ScCuO2, slab cut parallel to the (11-20) plane, about 10 Å thick, with Y for the outermost Sc by r2SCAN -> electron affinity 1.2 eV
Mn2Ni3Cu (P4/mmm) by PBEsol -> net magnetic moment 1.5 μB per atom
CsMoTeO6 (P312), (11-20) surface, 8.0 Å film by r2SCAN -> density of states within about 0.2 eV of the Fermi level 0.209 states/eV per atom
AuCuIn4 (P4/mmm), neutral Au vacancy defect, 24-atom cell by LDA -> density of states within about 0.4 eV of the Fermi level 0.365 states/eV per atom
TaPtSe2Te2 (P-3m1) by optB88-vdW -> density of states within about 0.4 eV of the Fermi level 0.385 states/eV per atom
MnAu6Ag2 (C2/m), (100) surface, 8.6 Å film by MS-B86bl (remark: doubtful) -> spin polarisation near the Fermi level 1.58 %
Ti3HfCN3 (Pm-3m), Sn dopant on a Hf site, 1 in 4 by HSE06 -> substitution energy 6.7 eV
Sr2TiRuO6 (P4/mmm) by MS2 -> computed band gap 0.0 eV
RuCoNiAl (I-4m2) by PBEsol+DMFT -> largest lasting moment of a d shell in the paramagnet 0.858 μB, largest instantaneous moment of a d shell 1.626 μB
Hf2NiGeSi (C2/m), (010) surface, 3.9 Å film by HSE06 (remark: doubtful: it includes the strain energy of another functional's geometry) -> surface energy 2.3 J/m²
CaCdC2O6 (R-3), Lu dopant on a Ca site, 1 in 4 by PBEsol -> computed widest gap near the Fermi level 3.178 eV, computed gap between filled and empty levels 0.000 eV
Ir4Co, slab cut parallel to the (0001) plane, about 11 Å thick ({111} on the underlying cubic axes), with Ru for the outermost Ir by LDA -> net magnetic moment 0.2 μB per atom
HgCdSTe (R3m), As substituting for S, 1 in 7 by PBEsol+D3(BJ) (remark: doubtful: it includes the strain energy of another functional's geometry) -> substitution energy 1.5 eV
Cd6ZnSTe6 (P1), Ga substituting for Cd (site 3 of 6), 1 in 12 by vdW-DF2 (remark: doubtful: it includes the strain energy of another functional's geometry) -> substitution energy 0.6 eV
Ag4B4TeSSe6 (P1) by TASK -> computed band gap 2.3 eV
Au5SiSb (P4/mmm), neutral Sb self-interstitial, 28-atom cell, from the pure elements by PBEsol (remark: doubtful) -> formation energy 2.2 eV